Relaxed structures from a DFT study of the reaction Si-O + H2 → Si-H + H-O of one molecule with one Si-O bond in amorphous MgSiO3

They can include metastable forms, forms that only their symmetry keeps from distorting, and reference structures, such as a clean host or a free molecule. Many lattices were held, and may come from another functional. Learned potentials proposed many of the starting structures, and made any amorphous part.

A cell of the film with the gas or its products, at a minimum along the reaction's path (2 H, 22 Mg, 66 O and 22 Si atoms), relaxed in r2SCAN+rVV10:
112
Lattice="11.1061 0.2487 0.2754 0.2443 10.8023 -0.1162 0.2695 -0.1148 10.902" pbc="T T T"
O 7.736 10.362 0.137
O 10.226 9.735 0.235
Si 4.926 7.323 0.257
O 5.689 8.72 0.422
H 0.574 0.831 0.504
O 4.841 2.961 0.494
O 10.088 6.633 0.508
O 5.81 6.052 0.635
Si 3.792 1.73 0.705
Mg 8.652 8.42 0.673
O 4.566 0.359 0.806
O 9.158 1.529 0.848
O 9.306 4.114 1.035
O 1.37 6.699 0.98
H 0.697 0.435 1.13
Mg 3.742 9.597 1.222
Mg 7.561 2.8 1.297
O 3.708 7.542 1.332
Si 9.465 5.597 1.624
Mg 6.428 10.489 1.623
O 3.32 4.966 1.738
O 8.061 6.413 1.738
Si 2.671 6.371 1.913
O 3.113 2.183 2.141
Si 6.566 5.825 2.055
Mg 10.248 2.428 2.172
O 6.526 4.274 2.376
O 2.547 10.517 2.427
O 6.725 1.431 2.488
Mg 4.529 3.741 2.495
O 7.68 9.039 2.572
Si 2.136 1.219 3.128
O 10.167 5.541 3.062
O 5.148 9.474 3.062
O 0.608 1.801 3.187
O 6.035 6.855 3.229
O 2.35 6.72 3.447
Si 6.39 8.5 3.437
O 8.922 2.329 3.671
Si 7.433 1.729 3.89
O 10.044 7.925 4.221
Mg 3.502 9.967 4.248
O 4.475 4.288 4.427
Mg 0.974 7.701 4.377
Si 9.788 6.346 4.464
Mg 8.833 9.436 4.498
O 2.903 1.16 4.56
O 6.49 2.657 4.816
O 7.533 0.384 4.851
Mg 3.007 5.494 4.94
O 1.635 9.493 4.852
O 6.929 8.455 4.974
Mg 10.352 1.906 5.071
O 8.46 5.771 5.135
O 10.274 10.679 5.212
O 11.129 6.047 5.373
Si 5.438 3.641 5.528
O 1.84 3.924 5.482
Mg 6.666 6.496 5.527
O 4.269 8.963 5.75
Si 0.546 10.204 5.796
Si 0.389 4.441 5.912
O 2.033 7.077 5.998
Mg 2.369 2.126 6.135
O 10.283 3.656 6.081
O 0.595 0.991 6.356
O 6.367 4.646 6.397
O 4.451 6.464 6.369
Si 3.447 7.763 6.44
Si 7.51 0.646 6.52
O 4.479 2.779 6.593
Mg 8.369 4.122 6.599
O 5.839 0.584 6.747
Mg 6.129 9.151 6.704
O 8.319 1.968 6.917
O 8.041 9.987 7.034
Mg 0.58 7.22 7.427
O 6.937 7.179 7.45
O 11.396 9.537 7.406
O 0.577 5.001 7.484
O 9.686 7.49 7.545
Si 4.865 1.538 7.606
O 3.373 0.893 7.845
O 3.038 8.278 7.934
Mg 5.49 5.821 7.966
Mg 9.556 9.395 8.073
Mg 10.551 1.46 8.341
O 1.924 2.845 8.304
Si 8.358 6.91 8.271
O 8.476 5.286 8.447
O 5.352 9.433 8.561
Si 0.75 3.922 8.71
Si 2.299 1.374 9.014
O 5.558 1.88 9.001
O 1.024 0.447 9.136
O 10.542 3.268 9.141
Si 4.042 8.67 9.129
O 5.248 4.462 9.208
O 9.36 0.259 9.265
O 0.88 7.412 9.394
O 4.633 7.153 9.619
O 8.247 7.9 9.61
Mg 1.147 9.384 9.797
Mg 6.871 9.358 9.753
Si 5.842 3.223 9.941
Mg 8.973 4.073 9.893
O 1.105 4.801 10.011
O 3.134 9.325 10.283
O 2.959 1.684 10.434
O 7.391 3.176 10.367
Si 0.805 6.319 10.548
Si 9.495 10.875 10.762

A cell of the film after the reaction (2 H, 22 Mg, 66 O and 22 Si atoms), relaxed in r2SCAN+rVV10:
112
Lattice="11.1061 0.2487 0.2754 0.2443 10.8023 -0.1162 0.2695 -0.1148 10.902" pbc="T T T"
Si 5.012 7.392 0.24
O 5.743 8.814 0.346
O 4.884 2.996 0.468
O 5.894 6.119 0.62
O 10.125 6.653 0.556
O 9.24 1.606 0.706
Si 3.827 1.776 0.711
O 4.602 0.412 0.825
Mg 8.607 8.442 0.931
O 1.402 6.86 1.001
O 9.31 4.162 1.095
Mg 3.737 9.659 1.199
Mg 7.559 2.844 1.256
O 3.776 7.599 1.297
Mg 6.481 10.473 1.522
O 3.312 5.038 1.686
Si 9.501 5.643 1.689
Si 2.715 6.461 1.9
O 8.099 6.454 1.858
H 10.863 9.604 1.952
O 3.124 2.252 2.126
Mg 10.218 2.48 2.142
Si 6.583 5.859 2.07
O 9.916 9.495 2.099
O 6.527 4.297 2.345
O 2.482 10.583 2.328
O 6.812 1.406 2.409
Mg 4.514 3.822 2.469
O 7.487 9.044 2.596
O 4.994 9.454 3.046
Si 2.108 1.266 3.06
O 0.576 1.838 3.129
O 10.22 5.599 3.12
O 5.956 6.848 3.214
O 2.405 6.786 3.451
Si 6.231 8.503 3.482
O 8.931 2.339 3.671
Si 7.436 1.727 3.846
Mg 9.102 9.585 3.916
Mg 3.439 10.001 4.191
O 4.474 4.354 4.401
Mg 0.974 7.702 4.377
O 10.044 7.941 4.399
O 2.864 1.184 4.498
Si 9.799 6.365 4.538
O 6.43 2.649 4.714
O 1.574 9.533 4.742
O 7.573 0.362 4.786
Mg 3.033 5.56 4.958
O 6.715 8.432 5.015
Mg 10.329 1.934 5.094
O 8.477 5.749 5.173
O 11.142 6.045 5.441
Si 5.449 3.678 5.474
O 1.879 3.967 5.505
O 10.224 10.644 5.478
Mg 6.717 6.543 5.599
O 4.146 9.084 5.783
Si 0.636 10.246 5.818
Si 0.427 4.444 5.963
O 2.015 7.141 6.033
Mg 2.44 2.168 6.086
O 10.334 3.639 6.167
O 0.673 1.035 6.326
O 6.374 4.665 6.363
O 4.443 6.556 6.416
Si 7.478 0.661 6.45
Si 3.422 7.836 6.473
O 5.792 0.658 6.619
O 4.476 2.844 6.553
Mg 8.384 4.15 6.614
Mg 6.053 9.263 6.656
O 8.274 2.01 6.801
O 7.888 10.068 7.133
O 0.522 9.319 7.189
Mg 0.517 7.157 7.433
O 0.618 5.051 7.52
O 6.981 7.173 7.524
Si 4.893 1.606 7.558
O 9.672 7.629 7.604
Mg 9.65 9.589 7.612
O 3.405 0.97 7.837
Mg 5.496 5.877 7.985
O 3.061 8.363 7.993
Mg 10.634 1.606 8.316
O 2.001 2.956 8.341
Si 8.401 6.925 8.349
O 8.605 5.293 8.395
O 5.44 9.481 8.539
Si 0.827 4.012 8.777
O 5.618 1.93 8.941
Si 2.356 1.475 9.017
O 9.416 0.314 9.09
O 1.077 0.553 9.073
Si 4.161 8.729 9.146
Mg 1.47 9.389 9.1
O 10.628 3.35 9.231
O 5.255 4.498 9.197
O 0.836 7.5 9.401
O 4.703 7.197 9.605
Mg 7.065 9.291 9.629
O 8.245 7.698 9.79
Si 5.878 3.262 9.909
Mg 9.026 4.155 9.921
O 1.197 4.925 10.046
O 3.21 9.415 10.234
O 7.43 3.235 10.326
O 2.982 1.728 10.454
Si 0.826 6.43 10.586
Si 9.378 0.159 10.712
H 10.794 10.04 10.813
O 8.231 10.169 10.972

A cell of the film after the reaction (2 H, 22 Mg, 66 O and 22 Si atoms), relaxed in r2SCAN+rVV10:
112
Lattice="11.1061 0.2487 0.2754 0.2443 10.8023 -0.1162 0.2695 -0.1148 10.902" pbc="T T T"
O 7.779 10.365 0.191
Si 4.916 7.273 0.336
O 10.276 9.777 0.368
O 4.899 2.925 0.521
O 5.689 8.679 0.493
O 5.886 6.032 0.638
O 10.195 6.705 0.619
Si 3.848 1.688 0.739
O 1.567 7.134 0.652
Mg 8.71 8.434 0.733
O 4.6 0.315 0.843
O 9.216 1.565 0.88
O 9.368 4.169 1.044
H 2.907 4.268 1.184
Mg 7.619 2.814 1.31
Mg 3.771 9.514 1.285
O 3.488 4.955 1.548
O 3.751 7.401 1.452
Si 9.534 5.639 1.673
O 8.125 6.469 1.722
Mg 6.459 10.488 1.674
H 1.274 5.204 1.833
Si 2.413 6.272 1.83
Si 6.646 5.86 2.059
O 3.171 2.234 2.156
Mg 10.258 2.545 2.182
O 6.626 4.306 2.398
O 2.581 10.56 2.391
O 6.719 1.472 2.493
Mg 4.714 3.687 2.557
O 7.697 9.072 2.634
Si 2.149 1.242 3.108
O 0.63 1.845 3.124
O 5.158 9.477 3.104
O 10.081 5.521 3.168
O 6.1 6.861 3.247
O 2.34 6.665 3.41
Si 6.405 8.508 3.482
O 8.91 2.393 3.669
Si 7.432 1.771 3.898
Mg 1.007 7.717 4.341
O 10.049 7.946 4.251
Mg 3.515 9.996 4.265
O 4.475 4.321 4.432
Si 9.768 6.38 4.547
Mg 8.849 9.48 4.495
O 2.892 1.188 4.554
O 6.444 2.684 4.793
O 1.637 9.527 4.801
O 7.529 0.426 4.856
Mg 3.002 5.534 4.948
Mg 10.362 1.958 5.046
O 6.924 8.469 5.023
O 10.29 10.758 5.128
O 8.451 5.812 5.242
O 11.131 6.089 5.433
O 1.847 3.94 5.486
Si 5.425 3.666 5.553
Mg 6.647 6.521 5.593
Si 0.537 10.242 5.735
O 4.266 9.011 5.798
Si 0.397 4.455 5.926
O 2.057 7.126 5.983
Mg 2.371 2.137 6.145
O 10.285 3.68 6.08
O 0.604 1.013 6.359
O 6.353 4.653 6.433
O 4.468 6.487 6.386
Si 7.506 0.682 6.526
Si 3.465 7.79 6.472
O 4.468 2.787 6.608
Mg 8.371 4.152 6.636
O 5.833 0.59 6.758
Mg 6.144 9.183 6.752
O 8.268 2.028 6.92
O 8.075 10.033 7.035
Mg 0.524 7.259 7.332
O 11.351 9.559 7.311
O 0.597 5.005 7.493
O 6.916 7.189 7.518
O 9.64 7.515 7.504
Si 4.871 1.548 7.625
O 3.387 0.904 7.893
Mg 5.47 5.84 8.029
O 3.071 8.251 7.984
Mg 9.566 9.406 8.103
Si 8.36 6.931 8.296
Mg 10.627 1.439 8.403
O 1.955 2.858 8.375
O 8.498 5.308 8.482
O 5.384 9.424 8.616
Si 0.782 3.956 8.739
O 5.589 1.881 9.012
Si 2.325 1.378 9.075
O 1.063 0.435 9.212
O 10.586 3.283 9.182
Si 4.074 8.653 9.182
O 9.421 0.246 9.326
O 5.249 4.448 9.252
O 0.702 7.505 9.273
O 8.302 7.924 9.64
O 4.652 7.133 9.676
Mg 6.881 9.327 9.841
Mg 9.009 4.095 9.915
Mg 1.19 9.384 9.941
Si 5.885 3.213 9.957
O 1.146 4.913 9.99
O 3.182 9.331 10.328
O 7.434 3.177 10.38
O 2.983 1.693 10.5
Si 0.814 6.455 10.465
Si 9.544 10.886 10.828

A cell of the film with the gas or its products, at a minimum along the reaction's path (2 H, 22 Mg, 66 O and 22 Si atoms), relaxed in r2SCAN+rVV10:
112
Lattice="10.9945 -0.0301 -0.0708 -0.03 10.5955 -0.1813 -0.0711 -0.1812 11.2351" pbc="T T T"
O 2.9 8.395 -0.077
O 3.807 0.376 0.08
O 4.217 3.416 0.335
Si 1.147 4.568 0.276
Mg 6.893 1.506 0.505
Si 9.464 3.528 0.497
Mg 2.189 1.54 0.603
O 8.378 4.697 0.679
Mg 4.313 5.433 0.715
O 6.215 5.782 0.679
Si 3.384 9.688 0.793
O 10.416 9.478 1.016
O 10.869 4.091 1.119
O 8.302 7.348 1.107
O 9.012 2.1 1.23
O 2.177 5.464 1.248
H 4.749 7.176 1.442
Si 7.632 5.984 1.484
O 7.049 10.527 1.488
O 4.626 9.321 1.783
O 2.227 10.218 1.829
Si 4.446 3.036 1.914
H 4.186 7.04 1.917
Mg 8.617 9.031 1.927
O 5.912 2.389 2.123
O 3.134 2.167 2.307
Si 6.001 9.848 2.486
O 4.364 4.506 2.552
Mg 0.405 10.237 2.618
O 0.544 6.957 2.737
Si 9.57 1.611 2.789
O 0.196 1.664 2.785
Si 1.859 5.972 2.837
O 7.552 5.572 3.081
O 9.243 0.083 3.272
Mg 3.483 0.477 3.344
O 6.85 8.79 3.327
O 3.03 6.876 3.506
Mg 5.854 4.812 3.631
O 8.739 2.636 3.707
O 1.611 4.695 3.75
O 5.416 0.303 3.813
Mg 6.892 1.729 3.802
Mg 1.443 2.786 3.766
O 9.196 7.904 3.782
Si 10.758 7.543 3.967
O 0.442 9.124 4.305
Mg 7.26 7.157 4.367
O 5.426 6.361 4.635
O 2.427 1.344 4.686
Mg 8.523 9.617 4.818
O 6.421 3.374 4.894
Si 3.947 6.96 4.907
Mg 8.492 4.021 5.024
O 0.014 6.567 5.281
O 4.111 8.513 5.3
Mg 5.577 9.913 5.429
O 7.547 0.662 5.601
O 0.513 3.301 5.641
Mg 1.379 5.147 5.707
O 7.083 8.538 5.908
Si 0.221 9.678 5.927
O 10.869 0.676 5.994
O 4.025 2.999 6.036
Si 3.201 1.568 6.071
O 8.075 5.803 6.121
O 3.168 6.096 6.076
Si 5.601 3.215 6.293
O 9.82 8.938 6.262
O 4.168 0.394 6.419
Si 0.467 2.09 6.69
O 8.7 2.946 6.707
Mg 9.806 7.001 6.683
O 1.472 9.301 6.759
Si 7.805 1.603 6.905
Mg 3.353 9.291 6.948
O 5.706 4.655 7.033
O 2.033 1.758 7.191
O 6.281 2.123 7.264
Si 7.033 5.581 7.379
Si 6.594 8.434 7.45
O 5.403 9.453 7.694
O 6.154 6.896 7.783
Mg 3.904 5.45 7.853
O 10.727 5.692 7.855
O 8.403 0.79 8.211
O -0.018 2.498 8.196
O 2.096 4.562 8.155
Mg 9.535 3.971 8.328
O 7.839 8.758 8.46
O 7.849 5.026 8.641
Si 1.1 5.679 8.797
Mg 2.116 2.73 8.925
O 2.133 6.965 8.868
O 3.056 9.438 8.886
Si 7.912 10.223 9.146
O 3.996 2.055 9.199
Mg 4.659 0.063 9.445
Mg 10.216 1.393 9.543
O 4.704 4.705 9.614
Si 2.125 8.414 9.661
O 0.535 8.705 9.927
O 9.313 10.232 9.998
O 6.649 0.087 10.128
Si 4.828 3.123 10.066
O 9.456 3.057 10.157
Mg 6.931 4.691 10.333
O 0.619 5.377 10.319
O 6.374 2.8 10.403
O 1.698 3.069 10.845
Si 10.719 9.753 10.777
O 0.554 0.601 10.875

A cell of the film after the reaction (2 H, 22 Mg, 66 O and 22 Si atoms), relaxed in r2SCAN+rVV10:
112
Lattice="10.9945 -0.0301 -0.0708 -0.03 10.5955 -0.1813 -0.0711 -0.1812 11.2351" pbc="T T T"
O 2.864 8.143 0.02
Mg 2.629 1.467 0.16
O 4.032 -0.012 0.326
O 4.24 3.786 0.295
Si 1.084 4.537 0.263
Mg 6.88 1.434 0.544
Si 9.36 3.514 0.591
O 8.174 4.612 0.889
Mg 4.15 5.765 0.988
Si 3.475 9.326 0.999
O 10.36 9.51 1.018
O 10.786 4.108 1.132
O 8.977 2.045 1.259
O 2.078 5.43 1.279
O 8.284 7.216 1.293
O 6.969 10.346 1.425
Si 4.453 3.143 1.815
O 4.784 8.702 1.781
H 6.293 5.822 1.861
Si 7.781 5.884 1.929
O 3.192 2.147 1.989
O 5.91 2.451 2.038
Mg 8.606 9.003 1.992
O 2.394 9.897 2.079
Si 5.964 9.643 2.46
O 4.359 4.529 2.62
Mg 0.501 10.195 2.584
Si 9.499 1.55 2.844
O 0.527 7.026 2.823
O 0.12 1.593 2.875
Si 1.805 5.999 2.857
Mg 3.428 0.665 3.249
O 9.101 0.054 3.306
O 3.112 6.855 3.326
O 7.906 5.42 3.498
O 6.888 8.799 3.461
O 5.295 0.199 3.63
O 8.666 2.612 3.711
Mg 5.905 4.845 3.652
Mg 6.784 1.713 3.783
O 1.527 4.747 3.79
Mg 1.179 2.871 3.854
O 9.2 7.931 3.87
Si 10.764 7.609 4.074
O 0.436 9.193 4.358
O 2.462 1.609 4.607
O 5.46 6.444 4.554
Mg 7.311 7.19 4.585
Si 3.956 7.006 4.796
O 6.302 3.36 4.876
Mg 8.464 9.686 4.855
Mg 8.503 4.084 4.977
O 4.072 8.529 5.31
O 0.028 6.657 5.402
Mg 5.527 9.931 5.351
O 7.369 0.726 5.554
O 0.352 3.367 5.666
Mg 1.325 5.174 5.764
O 3.138 6.107 5.897
O 10.86 0.762 5.982
Si 3.163 1.686 6.045
O 7.062 8.635 6
Si 0.209 9.773 5.971
O 3.957 3.134 6.166
O 8.063 5.948 6.228
O 4.112 0.468 6.323
Si 5.553 3.324 6.317
O 9.804 9.04 6.299
Si 0.391 2.169 6.743
O 8.586 3.007 6.657
Mg 9.733 7.117 6.753
O 1.471 9.457 6.82
Si 7.685 1.665 6.862
O 5.696 4.812 6.953
Mg 3.357 9.373 7.009
O 1.998 1.88 7.188
O 6.193 2.226 7.305
Si 7.004 5.679 7.451
Si 6.602 8.539 7.548
Mg 3.735 5.39 7.614
O 5.379 9.532 7.775
O 1.786 4.691 7.854
O 6.174 7.004 7.901
O 10.464 5.819 8.008
O 8.316 0.809 8.08
O 10.868 2.522 8.156
Mg 9.395 3.947 8.33
O 7.883 8.843 8.531
O 7.742 5.001 8.697
Mg 2.354 3.013 8.82
Si 0.922 5.741 8.759
O 2.049 6.942 8.844
O 4.109 4.081 9.004
O 3.085 9.334 9.012
Si 8.041 10.356 9.121
Mg 4.754 -0.167 9.673
O 3.818 1.683 9.746
Si 2.126 8.311 9.753
Mg 10.661 1.677 9.874
O 0.544 8.66 10.006
O 9.528 -0.157 10.091
Si 4.705 3.025 10.057
O 6.78 0.147 10.157
O 9.361 3.116 10.243
O 0.611 5.366 10.312
O 6.271 2.857 10.366
Mg 6.944 4.698 10.421
O 1.557 3.035 10.731
Si 10.769 9.777 10.796
O 5.491 5.97 10.902
H 5.802 6.886 10.877
O 0.779 0.512 11.043

A cell of the film after the gas was taken out (22 Mg, 66 O and 22 Si atoms), relaxed in r2SCAN+rVV10:
110
Lattice="10.9945 -0.0301 -0.0708 -0.03 10.5955 -0.1813 -0.0711 -0.1812 11.2351" pbc="T T T"
O 2.897 8.245 -0.074
O 3.964 0.144 0.204
Mg 2.48 1.54 0.247
Si 1.135 4.583 0.263
O 4.231 3.74 0.378
Mg 6.864 1.459 0.504
Si 9.419 3.542 0.499
O 8.288 4.683 0.676
O 6.129 5.854 0.821
Si 3.484 9.444 0.884
O 10.444 9.534 1.034
O 10.833 4.126 1.096
O 9.009 2.097 1.229
Mg 4.247 5.718 1.229
O 8.33 7.316 1.157
O 2.135 5.476 1.275
O 6.996 10.405 1.393
Si 7.613 5.978 1.538
O 4.775 8.834 1.687
Si 4.441 3.079 1.878
Mg 8.634 9.034 1.922
O 2.401 9.972 1.989
O 3.138 2.133 2.066
O 5.892 2.385 2.083
Si 5.989 9.677 2.402
Mg 0.539 10.221 2.585
Si 9.535 1.591 2.795
O 4.328 4.42 2.753
Si 1.823 6.016 2.838
O 0.575 7.068 2.776
O 0.159 1.602 2.853
O 7.595 5.528 3.131
O 9.082 0.103 3.266
Mg 3.47 0.619 3.276
O 3.166 6.813 3.319
O 6.896 8.788 3.373
O 5.344 0.185 3.648
O 8.726 2.648 3.696
Mg 5.901 4.752 3.701
Mg 6.878 1.647 3.761
Mg 1.301 2.866 3.768
O 1.524 4.764 3.764
O 9.206 7.911 3.816
Si 10.771 7.61 4.014
O 0.421 9.202 4.322
Mg 7.305 7.143 4.392
O 2.508 1.587 4.615
O 5.468 6.379 4.583
Si 3.973 6.943 4.817
Mg 8.479 9.627 4.805
O 6.394 3.264 4.894
Mg 8.522 4.012 5.026
O 0.059 6.651 5.33
O 4.065 8.483 5.279
Mg 5.538 9.861 5.315
O 7.481 0.667 5.601
O 0.44 3.352 5.644
Mg 1.351 5.175 5.733
O 3.171 6.049 5.942
O 7.059 8.553 5.913
Si 0.198 9.744 5.941
O 10.837 0.736 5.976
Si 3.21 1.639 6.051
O 8.126 5.835 6.149
O 4.036 3.059 6.232
O 4.153 0.412 6.299
Si 5.64 3.208 6.331
O 9.806 8.989 6.274
Si 0.436 2.134 6.689
O 8.688 2.945 6.704
Mg 9.8 7.05 6.706
O 1.467 9.413 6.767
Si 7.795 1.598 6.906
O 5.784 4.707 6.912
Mg 3.352 9.324 6.952
O 2.017 1.786 7.153
O 6.293 2.136 7.34
Si 7.063 5.613 7.396
Si 6.58 8.461 7.456
Mg 3.907 5.335 7.681
O 5.367 9.458 7.704
O 6.173 6.918 7.797
O 10.673 5.71 7.874
O 2.042 4.599 8.057
O 8.445 0.786 8.18
O -0.011 2.533 8.207
Mg 9.492 3.983 8.35
O 7.847 8.778 8.447
O 7.811 5.026 8.685
Si 1.073 5.707 8.769
O 2.091 6.994 8.788
Mg 2.087 2.796 8.875
O 3.046 9.438 8.929
Si 7.968 10.242 9.127
O 4.742 4.568 9.344
Mg 4.708 -0.044 9.542
O 3.831 1.946 9.517
Mg 10.289 1.43 9.59
Si 2.131 8.377 9.676
O 0.547 8.68 9.967
O 9.374 10.261 9.984
O 6.699 0.101 10.098
Si 4.765 3.145 10.116
O 9.441 3.06 10.164
O 0.647 5.412 10.308
Mg 6.792 4.721 10.36
O 6.297 2.781 10.468
O 1.679 3.105 10.794
Si 10.767 9.77 10.785
O 0.659 0.586 10.869

A cell of the film with the gas or its products, at a minimum along the reaction's path (2 H, 22 Mg, 66 O and 22 Si atoms), relaxed in r2SCAN+rVV10:
112
Lattice="10.9945 -0.0301 -0.0708 -0.03 10.5955 -0.1813 -0.0711 -0.1812 11.2351" pbc="T T T"
O 2.83 8.228 -0.073
Mg 2.609 1.493 0.09
Si 1.161 4.593 0.21
O 4.046 0.036 0.273
O 4.249 3.926 0.408
Mg 6.784 1.428 0.531
Si 9.457 3.53 0.645
O 8.296 4.642 0.901
Si 3.46 9.371 0.927
O 10.335 9.563 0.973
O 10.9 4.104 1.102
O 9.068 2.049 1.244
O 2.089 5.496 1.266
O 8.272 7.267 1.294
O 6.947 10.354 1.394
Mg 4.164 5.846 1.535
O 6.066 5.753 1.593
O 4.743 8.725 1.735
Si 7.655 5.929 1.814
O 3.128 2.102 1.912
Si 4.379 3.124 1.869
Mg 8.583 9.043 1.949
O 5.856 2.446 2.033
O 2.372 9.914 2.015
Si 5.925 9.657 2.42
Mg 0.491 10.215 2.532
Si 9.514 1.561 2.846
Si 1.724 6.044 2.817
O 0.507 7.125 2.772
O 0.136 1.604 2.922
O 4.155 4.32 2.902
Mg 3.389 0.666 3.216
O 3.127 6.813 3.233
O 9.087 0.07 3.284
O 7.827 5.479 3.406
Mg 5.88 4.854 3.507
O 6.826 8.843 3.466
O 5.256 0.219 3.583
Mg 6.761 1.726 3.74
O 8.644 2.632 3.657
Mg 1.231 2.909 3.831
O 1.396 4.816 3.754
O 9.163 7.975 3.851
Si 10.728 7.669 4.033
O 0.408 9.245 4.309
O 5.434 6.435 4.503
Mg 7.285 7.191 4.506
O 2.513 1.653 4.605
Si 3.945 7.007 4.748
O 6.307 3.395 4.82
Mg 8.436 9.693 4.823
Mg 8.41 4.141 4.85
O 4.037 8.538 5.239
Mg 5.524 9.906 5.26
O 0.02 6.717 5.351
O 7.363 0.739 5.513
O 0.44 3.392 5.672
Mg 1.295 5.225 5.732
O 3.112 6.12 5.841
Si 0.205 9.806 5.926
O 10.889 0.798 5.964
Si 3.203 1.702 6.049
O 7.027 8.629 5.98
O 3.975 3.161 6.223
O 8.077 5.977 6.158
O 4.157 0.48 6.309
Si 5.578 3.363 6.263
O 9.793 9.09 6.265
O 8.633 3.027 6.518
Si 0.448 2.184 6.728
Mg 9.735 7.168 6.7
O 1.473 9.448 6.744
Si 7.718 1.708 6.787
O 5.7 4.859 6.888
Mg 3.354 9.387 6.968
O 2.039 1.876 7.206
O 6.249 2.296 7.262
Si 7.029 5.69 7.383
Mg 3.769 5.369 7.53
Si 6.593 8.547 7.537
O 5.325 9.474 7.788
O 1.851 4.727 7.852
O 10.532 5.839 7.911
O 6.252 6.998 7.936
O 8.338 0.892 8.042
O 10.873 2.559 8.118
Mg 9.512 4.021 8.062
O 7.808 4.918 8.543
O 7.882 8.923 8.476
Si 0.974 5.797 8.719
Mg 2.443 3.066 8.81
O 2.025 7.055 8.759
O 3.001 9.494 8.962
O 4.19 4.27 9.101
Si 8.05 -0.168 9.252
Mg 4.731 -0.088 9.617
Si 2.081 8.418 9.679
Mg 10.592 1.72 9.816
O 3.851 1.832 9.77
H 9.199 6.674 9.903
O 0.495 8.738 9.942
O 9.489 -0.081 10.065
O 6.752 0.219 10.094
Si 4.709 3.184 10.168
O 9.315 3.192 10.258
Mg 7.516 4.255 10.268
O 0.657 5.428 10.272
O 6.258 2.869 10.441
H 8.966 6.832 10.601
O 1.617 3.099 10.671
Si 10.733 9.844 10.755
O 0.736 0.588 10.998

A cell of the film after the reaction (2 H, 22 Mg, 66 O and 22 Si atoms), relaxed in r2SCAN+rVV10:
112
Lattice="10.9945 -0.0301 -0.0708 -0.03 10.5955 -0.1813 -0.0711 -0.1812 11.2351" pbc="T T T"
H 9.118 0.12 -0.016
O 3.831 10.383 -0.007
Mg 2.515 1.301 0.076
O 3.482 7.741 0.068
Si 1.097 4.475 0.243
O 4.175 3.864 0.343
Mg 6.727 1.47 0.518
Si 9.398 3.528 0.641
O 8.214 4.616 0.873
O 10.337 9.56 0.856
Si 3.556 9.17 1.002
O 10.825 4.09 1.151
O 2.041 5.415 1.244
O 8.257 7.244 1.213
O 9.031 2.062 1.276
Mg 4.113 5.878 1.296
O 7.004 10.465 1.447
O 6.013 5.769 1.528
Si 4.328 3.089 1.821
Si 7.604 5.932 1.761
O 3.172 1.955 1.855
O 4.859 8.807 1.899
O 5.837 2.483 2.008
Mg 8.649 8.955 1.972
O 2.377 9.708 2.011
Si 6.031 9.748 2.508
Mg 0.452 10.145 2.52
Si 9.534 1.532 2.839
O 0.16 1.584 2.835
O 4.08 4.311 2.812
Si 1.752 5.973 2.809
O 0.534 7.06 2.779
Mg 3.394 0.534 3.214
O 3.131 6.783 3.209
O 9.23 0 3.264
Mg 5.8 4.878 3.422
O 7.778 5.479 3.353
O 6.966 8.892 3.479
O 5.311 0.273 3.666
Mg 6.736 1.782 3.737
O 8.654 2.566 3.697
Mg 1.202 2.856 3.826
O 1.42 4.753 3.755
O 9.217 7.922 3.823
Si 10.772 7.605 4.046
O 0.47 9.172 4.353
O 5.43 6.426 4.498
Mg 7.291 7.176 4.49
O 2.475 1.572 4.553
Si 3.937 6.994 4.726
O 6.279 3.459 4.791
Mg 8.359 4.139 4.832
Mg 8.474 9.678 4.817
O 4.047 8.536 5.193
O 0.021 6.638 5.361
Mg 5.541 9.959 5.391
O 7.368 0.734 5.517
O 0.369 3.323 5.636
Mg 1.29 5.143 5.715
O 3.088 6.131 5.841
O 10.858 0.727 5.964
Si 3.151 1.68 6.003
O 7.125 8.588 5.977
Si 0.219 9.744 5.964
O 3.912 3.154 6.106
O 8.043 5.93 6.144
Si 5.503 3.411 6.213
O 4.074 0.457 6.325
O 9.807 9.018 6.273
O 8.585 3.042 6.531
Si 0.387 2.134 6.716
Mg 9.721 7.101 6.682
Si 7.648 1.739 6.775
O 5.627 4.88 6.915
Mg 3.348 9.283 6.921
O 1.46 9.427 6.851
O 1.988 1.85 7.161
O 6.16 2.316 7.189
Si 6.99 5.69 7.378
Si 6.643 8.569 7.517
Mg 3.645 5.371 7.579
O 5.403 9.566 7.606
O 1.734 4.581 7.772
O 6.279 7.034 7.939
O 10.521 5.861 7.967
O 8.179 0.962 8.095
O 10.819 2.484 8.121
Mg 9.467 3.982 8.118
O 7.773 4.941 8.558
O 7.823 9.031 8.561
Si 0.958 5.647 8.731
Mg 2.319 2.943 8.816
O 2.259 6.665 8.898
O 3.3 8.966 8.919
O 4.054 4.128 9.039
Si 7.76 -0.042 9.297
Mg 4.58 10.398 9.385
H 10.126 8.98 9.542
Mg 10.529 1.632 9.845
O 3.752 1.709 9.777
Si 2.567 7.949 9.88
O 6.424 0.206 10.113
Si 4.617 3.078 10.116
O 8.976 0.374 10.345
O 9.285 3.207 10.253
Mg 7.438 4.227 10.255
O 0.588 5.251 10.257
O 6.184 2.835 10.371
O 1.193 8.317 10.618
O 0.73 0.303 10.662
O 1.485 2.929 10.733
Si 0.017 9.422 10.709
